## Nb₅Ni, film, in (010) orientation,, ≈13-Å-thick layer, film plane {110} in the underlying cubic frame, outermost Nb exchanged for Ti
HISS+SOC results
near-Fermi-level density of states (DOS, window half-width ≈ 0.2 eV): 0.974 states/eV per atom